DFT results

With r2SCAN meta-GGA, we obtain for Hf5Hg3 intermetallic (space group P4/mmm) a mass per unit volume of 14.57 g/cm³, a decomposition energy ΔE_d (compound minus competing phases) of 10 meV atom⁻¹, a cohesion energy of 4.30 eV per atom and a DOS(E_F) of 0.79 per eV per atom.

Calculations on the titanium niobium nitride Ti4NbN5 (space group I4/m) with r2SCAN meta-GGA yield a mass per unit volume of 6.04 g/cm³, a decomposition energy ΔE_d (compound minus competing phases) of 39 meV atom⁻¹, a cohesion energy of 6.69 eV per atom and a DOS(E_F) of 0.35 per eV per atom.

Calculations on the titanium gallium nitride Ti12Ga8N3 (space group R32) (no spin) with r2SCAN meta-GGA yield a mass per unit volume of 6.09 g/cm³, a cohesion energy of 4.92 eV per atom and a DOS(E_F) of 0.701 per eV per atom.

With DFT (PBEsol), we obtain for the niobium tin carbide Nb4SnC3 (space group P63/mmc) a mass per unit volume of 8.26 g/cm³, a decomposition energy ΔE_d (compound minus competing phases) of 13 meV atom⁻¹ and a DOS(E_F) of 0.42 per eV per atom.

With r2SCAN meta-GGA, we obtain for the palladium carbide Pd32C (space group Pm-3m) (no spin) a mass per unit volume of 11.67 g/cm³, a cohesion energy of 4.18 eV per atom and a DOS(E_F) of 1.833 per eV per atom.

Calculations on TiNa2TeO6 (space group R3) with r²SCAN+rVV10 yield a mass per unit volume of 4.33 g/cm³, a decomposition energy ΔE_d (compound minus competing phases) of -41 meV atom⁻¹ and a cohesion energy of 4.85 eV per atom.

With r2SCAN meta-GGA, we obtain for Ti3Tc2In intermetallic (space group P4/mmm) a mass per unit volume of 7.75 g/cm³, a decomposition energy ΔE_d (compound minus competing phases) of -23 meV atom⁻¹, a cohesion energy of 5.35 eV per atom and a DOS(E_F) of 0.54 per eV per atom.

Calculations on the strontium gallium germanide SrGaGe2 (space group P-3m1) with r²SCAN+rVV10 yield a mass per unit volume of 5.31 g/cm³, a decomposition energy ΔE_d (compound minus competing phases) of 34 meV atom⁻¹, a cohesion energy of 3.75 eV per atom and a DOS(E_F) of 0.13 per eV per atom.